Simulation summary

1L-PtTe$_2$ in contact with RuAl(110) was studied in r2SCAN+rVV10, where its W$_{ad}$ (unrelaxed) equals 1.87 J/m2, its interfacial separation d$_{int}$ equals 2.46 angstrom, its contact work function equals 4.86 eV and its sheet-induced vacuum level shift equals -0.162 eV.